DFT results

* Mo growth on Mo(110) by thermal ALD with alternating Mo(N(CH3)2)4 and B2H6 pulses, doses: 10 Pa for 2 s then 100 Pa for 10 s, with 5 s purges: a mean-field microkinetic model on r2SCAN+rVV10//rev-vdW-DF2 (worse than guessing on published processes) (remark: this model missed its lab check; the model has no sink for the precursor's carbon, so any that stays limits growth; saturation is unsure, as dense layers rebuild the surface; no growth of Mo, with solid BN favoured; that may be false, as this functional puts deposition too far uphill) net number of Mo atoms deposited per unit area per cycle at 100 °C 0.00 atoms/nm²
* thermal ALD of MoSi2 on Si-terminated tetragonal MoSi2(112) from Mo(C6H6)2, then SiH3Cl, doses: 10 Pa for 2 s then 100 Pa for 10 s, with 5 s purges: a mean-field microkinetic model on optB88-vdW//rev-vdW-DF2 (worse than guessing on published processes) (remark: this model missed its lab check; the model has no sink for the precursor's carbon, so any that stays limits growth; some by-products' volatility is assumed; saturation is unsure, as dense layers rebuild the surface; self-limited growth) net number of Mo atoms deposited per unit area per cycle at 400 °C 2.6 atoms/nm², net number of Si atoms deposited per unit area per cycle at 400 °C 5.2 atoms/nm²